Simulation summary

monoclinic Np1 Pb2 Se6 Tl3 [C2/m, #12] / r²SCAN+rVV10 / net spin moment: 0.00 μ_B/atom